{"formula": "amorphous Ga2O3", "case": "Ga atom (neighbours O at 1.85, 1.88, 1.90 and 1.96 Å; nearest metal Ga at 2.99 Å; 3.76 Å from the defect) at an O vacancy (charge +1; the missing O was bonded to 3 Ga; nearest metals Ga at 1.7 Å, Ga at 1.7 Å, Ga at 1.8 Å, Ga at 3.7 Å and Ga at 3.7 Å)", "xc": "DFT-r2SCAN", "remark": "not checked against measurements; a learned potential made the glass; this method's Ga and In couplings were 30 to 70% too small in two measured radicals; the isotropic part lacks core polarization; this form is never the stable one in HSE06", "a_iso for ⁶⁹Ga [MHz]": 119, "smallest-magnitude principal component of the ⁶⁹Ga HFC tensor [MHz]": 115, "intermediate-magnitude principal component of the gallium-69 hyperfine interaction [MHz]": 116, "principal ⁶⁹Ga HFCC (largest in magnitude) [MHz]": 127}
{"formula": "InGaZnO4 (amorphous, low density, 5.53 g/cm³)", "case": "Ga atom (neighbours O at 1.84, 1.85 and 1.86 Å; H at 1.62 Å; nearest metal Zn at 2.97 Å; 1.62 Å from the defect) at an O vacancy holding one H (charge 0; as H on metal; the missing O was bonded to 2 In and 1 Ga; nearest metals In at 1.9 Å, Ga at 2.0 Å, In at 2.2 Å, Zn at 3.9 Å and Zn at 3.9 Å)", "xc": "HSE06 on r2SCAN geometries", "remark": "not checked against measurements; a learned potential made the glass; this method's Ga and In couplings were 30 to 70% too small in two measured radicals; the isotropic part lacks core polarization; this form is never the stable one in HSE06", "a_iso for ⁶⁹Ga [MHz]": 172, "smallest-magnitude principal component of the ⁶⁹Ga HFC tensor [MHz]": 156, "intermediate-magnitude principal component of the gallium-69 hyperfine interaction [MHz]": 157, "principal ⁶⁹Ga HFCC (largest in magnitude) [MHz]": 202}
{"formula": "amorphous Ga-Zn mixed oxide with a molar Ga-to-Zn ratio of 5:1", "case": "Ga atom (neighbours O at 1.78, 1.82, 1.88 and 1.88 Å; nearest metal Ga at 2.98 Å; 4.59 Å from the defect) at an O vacancy (charge +1; the missing O was bonded to 2 Ga and 1 Zn; nearest metals Ga at 1.9 Å, Ga at 1.9 Å, Zn at 2.6 Å, Ga at 3.1 Å and Ga at 3.3 Å)", "xc": "HSE06 on r2SCAN geometries", "remark": "not checked against measurements; a learned potential made the glass; this method's Ga and In couplings were 30 to 70% too small in two measured radicals; the isotropic part lacks core polarization; this form is never the stable one in HSE06", "a_iso for ⁶⁹Ga [MHz]": 54.2, "smallest-magnitude principal component of the ⁶⁹Ga HFC tensor [MHz]": 50.4, "intermediate-magnitude principal component of the gallium-69 hyperfine interaction [MHz]": 51.0, "principal ⁶⁹Ga HFCC (largest in magnitude) [MHz]": 61.1}
{"formula": "amorphous oxide with a metal composition of In:Ga:Zn = 1:3:2", "case": "Ga atom (neighbours O at 1.82, 1.84 and 1.89 Å; nearest metal Ga at 2.88 Å; 1.65 Å from the defect) with the most spin in its sphere at an O vacancy (charge +1; the missing O was bonded to 1 In and 3 Ga; nearest metals Ga at 1.6 Å, Ga at 1.8 Å, Ga at 2.3 Å, In at 2.4 Å and Ga at 3.2 Å)", "xc": "HSE06 on r2SCAN geometries", "remark": "not checked against measurements; a learned potential made the glass; this method's Ga and In couplings were 30 to 70% too small in two measured radicals; the isotropic part lacks core polarization; this form is never the stable one in HSE06", "a_iso for ⁶⁹Ga [MHz]": 679, "smallest-magnitude principal component of the ⁶⁹Ga HFC tensor [MHz]": 625, "intermediate-magnitude principal component of the gallium-69 hyperfine interaction [MHz]": 633, "principal ⁶⁹Ga HFCC (largest in magnitude) [MHz]": 778}